Calculated properties

[DD-PBE0 on HSE06 geometries] beta-Ga2O3 (C2/m), pair made of an O-site vacancy and a Ca-for-Ga substitution, charge +3, spin 1, on the Ga site with 4 O at a mean 1.84 Å and the O site with 3 Ga at a mean 1.91 Å, about C1 symmetry, nucleus: O with 3 Ga at 1.84 to 1.98 Å, 2.55 Å from the atom with the most spin: Fermi contact hyperfine coupling a_iso of ¹⁷O = -14.2 MHz, ¹⁷O anisotropic HFCC A_aniso (A∥ = A_iso + 2A_aniso) = -9.99 MHz, ¹⁷O NQCC = 3.57 MHz, local spin population from Voronoi analysis = 0.113 electrons
[TASK] an N vacancy with added 2 F near the interface of HfO2 on GaN(0001), 1.5 Å into the GaN from interface 1, the Ga face, (0001), of GaN against HfO2 (remark: one site in one model; one charge is only metastable; includes a wider rearrangement of the stack; the same calculation in HSE06 missed its lab check): +1/0 trap level above the GaN valence band edge = 3.75 eV
[LAK on r²SCAN geometries] In-Ga-Zn oxide (amorphous, 2:3:1 metal atomic ratio), Ga atom (bonded to 5 O; 3.76 Å from the defect) at an O vacancy (charge +2; the missing O was bonded to 1 In and 2 Ga; nearest metals Ga at 1.9 Å, Ga at 2.3 Å, In at 2.5 Å, In at 3.0 Å and Ga at 3.2 Å) (remark: such values missed their lab check; a learned potential made the glass): NQCC C_Q for Ga-71 = 9.3 MHz
[DFT-PBEsol] boundary diffusion of Ru in fcc Cu along the Σ11 (113)[1-10] symmetric tilt boundary (remark: the same calculation in r2SCAN missed its lab check): migration energy of the Ru–vacancy pair on Cu sites along [1-10] = 0.71 eV, migration energy of the Ru–vacancy pair on Cu sites along [33-2] = 1.17 eV
[r²SCAN+rVV10] Ru(10-10) with 1.1×10¹⁴ Br/cm² on its terrace, etch step *Ru + *Br → RuBr(g) (the Ru is an adatom, and takes Br from the terrace), 0.92 nm² surface cell (remark: not checked against measurements; another form of the site takes a further ligand with no barrier; its electronic state is in doubt; r2SCAN+rVV10's magnetism here may be an artefact; the open-shell product is less sure): effective activation energy Ea,eff (largest uphill climb from any state to a later one, desorption included) = 6.44 eV
[optB88-vdW//rev-vdW-DF2] *NH3 + *I → *NH2 + *HI on the mixed Si/Ti-terminated Ti5Si3(0001) surface (remark: the same calculation in rev-vdW-DF2 missed its lab check; the program warned about an electronic state; the saddle has no imaginary mode on a rigid slab; the barrier may be too low, as DFT didn't follow the whole path; a much lower path may exist): energy barrier measured from the isolated adsorbed reactants = 2.42 eV
[r²SCAN on HSE06 geometries] antiferrodistortive SrTiO3, Zn-for-Ti substitution, charge -1, spin 1/2, about C1 symmetry, nucleus: Zn with 6 O at 2.04 to 2.15 Å, part of the defect, 2.15 Å from the atom with the most spin (remark: this charge is never the stable one; some of the distortion may be the host's own; the isotropic part lacks core polarization): ⁶⁷Zn Fermi contact parameter a = -11.8 MHz, ⁶⁷Zn anisotropic hyperfine constant b (A∥ = a + 2b) = 4.24 MHz
[HISS] cubic In2O3, F in an interstitial position, total magnetic moment 1 μB for q = 0 and 0 μB for q = -1 (remark: one vibration describes it poorly; such barriers missed their lab check, and real ones can be far lower): classical electron capture barrier at charge 0 from the configuration coordinate diagram = 0.01 eV